Simulation summary

We ran r2SCAN+rVV10 on butanal adsorbed on β-Si3N4(0001) with 6.0 NH2 and 6.0 NH per nm² (molecularly adsorbed at 0.67 per nm²) (remark: at best metastable, as a reacted form is lower in r2SCAN+rVV10) and found that its min. nonbonded d(O···H), O in adsorbate, H in surface is 2.34 angstrom.